According to sX-LDA, the (100) surface plane of monoclinic CsAg3Se2 (C2/m) (thickness t = 7.6 Å) has a calculated band gap of 1.07 eV. At the DFT-LDA level, cubic Pu4Bi3Sb (Pm-3m) shows a calculated band gap of 0.00 eV. According to HSE06 hybrid DFT, InGaB3Sb5 (Cm) has a calculated band gap of 0.00 eV. According to PBEsol+DMFT, the (100) surface plane of tetragonal BaMn2Bi2 (I4/mmm) (thickness t = 6.8 Å) (remark: not the ground state) has a calculated band gap of 0.00 eV. According to HSE06 hybrid DFT, the (10-10) surface plane of beta-strontium carbodiimide (R-3m) (thickness t = 3.4 Å) has a calculated band gap of 2.21 eV. At the r2SCAN0 level, LiAg3Cl4 (I-42m) shows a calculated band gap of 4.34 eV. According to HSE06 hybrid DFT, a (100)-oriented slab of Mg2Zn2Al (about 13 Å thick, orientation given in the ordered crystal's axes, with indium in place of the outermost magnesium) has a calculated band gap of 0.00 eV. At the HSE06 hybrid DFT level, the (110) surface plane of β-barium fluorozirconate (thickness t = 6.3 Å) shows a calculated band gap of 8.51 eV. According to DFT (PBEsol), the (11-20) surface plane of hexagonal Hf4AuGaN2 (P-6m2) (thickness t = 6.4 Å) has a calculated band gap of 0.00 eV. According to r2SCAN+SOC, BaCa2Mg (P4/mmm) has a calculated band gap of 0.00 eV. At the HSE06 hybrid DFT level, the (101) surface plane of tetragonal Nb3Si2 (P4/mbm) (thickness t = 6.2 Å) shows a calculated band gap of 0.00 eV. According to MGGAC, the (11-20) surface of ZrNiGe (P63mc) (8.1 Å film) has a calculated band gap of 0.00 eV. At the r2SCAN+SOC level, the (001) surface of ZrInSn (Cmcm) (4.2 Å film) shows a calculated band gap of 0.00 eV. According to HSE06 hybrid DFT, tetragonal Cs2PdH2 (I4/mmm) has a calculated band gap of 2.01 eV. According to HISS, a (10-10)-oriented slab of Zr6AlAs2 (about 13 Å thick, orientation given in the ordered crystal's axes, with hafnium in place of the outermost zirconium) has a calculated band gap of 0.00 eV. At the DFT (PBEsol) level, the (010) surface of LaIrAl (Pnma) (4.2 Å film) shows a calculated band gap of 0.00 eV. At the GW (G₀W₀@r2SCAN) level, triclinic BaMnP2O7 (P-1) shows a calculated band gap of 5.85 eV. According to HISS, the (11-20) surface plane of trigonal CoAu2AgIn (P3m1) (thickness t = 4.3 Å) has a calculated band gap of 0.00 eV. At the r2SCAN+rVV10 level, the (010) surface of CoNi2Te2 (Ibam) (20.7 Å film) shows a calculated band gap of 0.00 eV. According to HSE06 hybrid DFT, orthorhombic Sn4Te3S (Cmc2_1) has a calculated band gap of 0.89 eV. At the DFT-LDA level, monoclinic Cu5Pd3Sn3 (Cm) shows a calculated band gap of 0.00 eV. According to r2SCAN meta-GGA, cubic Ba3CaO4 (Pm-3m) has a calculated band gap of 2.45 eV. At the DFT-LDA level, the (110) surface plane of cubic LiScPdSn (F-43m) (thickness t = 9.1 Å) shows a calculated band gap of 0.00 eV. At the HSE06 hybrid DFT level, orthorhombic AgZn2AlO4 (Fmm2) shows a calculated band gap of 1.88 eV. According to HSE06 hybrid DFT, the (11-20) surface plane of hexagonal PdCu2Sn2 (P-6m2) (thickness t = 8.8 Å) has a calculated band gap of 0.00 eV. According to HSE06 hybrid DFT, the (010) surface plane of orthorhombic VMo3 (Immm) (thickness t = 6.5 Å) has a calculated band gap of 0.00 eV. At the HISS level, a 2D slab of monoclinic Sb3AsSe6 (P2_1/m) (1-layer-thick film) shows a calculated band gap of 1.39 eV. According to r2SCAN meta-GGA, the (100) surface plane of orthorhombic elemental selenium (Se) (Cmcm) (thickness t = 12.4 Å) has a calculated band gap of 0.00 eV. As measured, bulk Se (grey (trigonal), P3121) has a band gap of 1.8 eV. At the DFT (PBEsol) level, tetragonal titanium nickelide (TiNi) (P4/nmm) shows a calculated band gap of 0.00 eV. Experiment gives TiNi (austenite, Pm-3m) a band gap of 0 eV (metallic, no gap). According to mBEEF, the (010) surface plane of monoclinic AcCN2F (P2_1/m) (thickness t = 10.3 Å) has a calculated band gap of 3.71 eV. At the evGW0@r2SCAN level, monoclinic LaTlInBiSe4 (P2/m) shows a calculated band gap of 0.66 eV. At the DFT (PBEsol) level, orthorhombic V2TiMoO8 (Immm) shows a calculated band gap of 0.00 eV.